Compound	Space group	Theory	Calculated Eg [eV]
TaNbCo2Ge2	P-4m2	WC	1.2